LAK on r2SCAN geometries run on amorphous InGaZnO4, In atom (neighbours O at 2.11, 2.16, 2.16, 2.18 and 2.27 Å; nearest metal Zn at 3.05 Å; 2.26 Å from the defect) at an O vacancy (charge +1; the missing O was bonded to 3 In and 1 Ga; nearest metals In at 2.1 Å, In at 2.3 Å, Ga at 2.3 Å, In at 2.5 Å and Ga at 3.4 Å) (remark: a learned potential made the glass; it may ionize in a larger cell; this form is never the stable one in HSE06) finished: N_s↑ − N_s↓ in the atom's PAW sphere = 0.027 electrons, α minus β p-electron population in the atom's PAW sphere = 0.012 electrons, d-orbital spin population in the atom's PAW sphere = 0.003 electrons